Within r2SCAN, CoNi5Si3 [Amm2] is found to have a volumetric mass density of 7.55 g/cc, a ΔE vs. competing phases of 21 meV per atom, a cohesion energy of 5.14 eV per atom and a total DOS at the Fermi energy of 0.34 per eV per atom.

Within r²SCAN+U, FeSrSi2O6 [Pbca] is found to have an enthalpy of formation of -2.91 eV per atom.

Within r²SCAN+U, calcium nickel scandium oxide (CaNiScO4) [P-1] is found to have an average volume per atom of 10.8 Å^3/atom.

The (104) surface of intermetallic Mo3Mn [P4/mmm] was studied in r2SCAN, where its surface energy per unit area equals 2.65 J m-2.